Simulation summary

PBEsol+D3(BJ) predicts that BeAl$_{2}$Te$_{4}$ (I-4) (remark: doubtful) has a mean electron effective mass of 1.41 electron masses.